DFT results

Compound & Space group & Functional & Volume [Å³ per atom] \\
\hline
Rb2SnCl2I4 & C2/m & GGA-PBEsol & 37.5 \\
Y4AlGa3O12 & P-1 & GGA-PBEsol & 10.7 \\